[HSE06] NbCs₃PoS₃ (R3m, no. 160): calculated minimum vertical gap between the valence and conduction bands = 2.97 eV, calculated E_gap with SO coupling = 2.40 eV, calculated min. direct gap (incl. SOC) = 2.49 eV
[HSE06] AcRbSeS (R3m, no. 160): calculated minimum vertical gap between the valence and conduction bands = 3.77 eV, calculated E_gap with SO coupling = 3.48 eV, calculated min. direct gap (incl. SOC) = 3.65 eV
[r2SCAN+rVV10] GaBaSb (P3m1, no. 156): calculated minimum vertical gap between the valence and conduction bands = 0.75 eV, calculated E_gap with SO coupling = 0.21 eV
[HSE06] K₂SiO₃ (P2₁/c, no. 14): calculated minimum vertical gap between the valence and conduction bands = 5.55 eV, calculated E_gap with SO coupling = 5.55 eV